PET-OMat-S+D3(BJ) (machine-learned potential) run on InSe3 [P1] finished: ΔHf = -0.25 eV/atom
PBEsol+D3 run on 9R perovskite BaSiO3 (remark: doubtful: it includes the strain energy of another functional's geometry) finished: ΔHf = -3.13 eV/atom [measured: BaSiO3 (P212121): formation enthalpy = -1623.6 kJ/mol (298 K)]
r2SCAN meta-GGA run on Ti4Mn4VFe3Al4 [P-43m] (remark: doubtful) finished: ΔHf = -0.30 eV/atom
r2SCAN meta-GGA run on TaV2Mn3 [P4/mmm] finished: ΔHf = -0.11 eV/atom
DFT (PBEsol) run on MnFeNi6 [P4/mmm] finished: ΔHf = -0.09 eV/atom
r2SCAN meta-GGA run on Ca8PdAu5Zn2 [Fmm2] finished: ΔHf = -0.69 eV/atom
DFT (PBEsol) run on TiCo3 [P63/mmc] finished: ΔHf = -0.28 eV/atom
r2SCAN meta-GGA run on In8Te3Se3S2, two-dimensional (2D) nanosheet finished: ΔHf = -0.59 eV/atom
HSE06 hybrid DFT run on Ba5Mg [C2/m] (remark: doubtful: it includes the strain energy of another functional's geometry) finished: ΔHf = 0.01 eV/atom
r2SCAN meta-GGA run on Nb4Ru5Zn [P4/mmm] finished: ΔHf = -0.30 eV/atom
WC run on ScCo2Ga3 [Cmcm] finished: ΔHf = -0.46 eV/atom
MACE-MPA-0 (machine-learned potential) run on Ta2Nb5 [R-3m] finished: ΔHf = 0.00 eV/atom
revTPSS run on Sc2Te3 [P21/m] (remark: doubtful: it includes the strain energy of another functional's geometry) finished: ΔHf = -1.28 eV/atom
BEEF-vdW run on Sr2FePtSn6 [Amm2] finished: ΔHf = -0.37 eV/atom
DFT-LDA run on BaIn2Te4 [P4/nbm] (remark: doubtful: it includes the strain energy of another functional's geometry) finished: ΔHf = -0.72 eV/atom
DFT (PBEsol) run on YCo3NiSn6 [Cm] finished: ΔHf = -0.34 eV/atom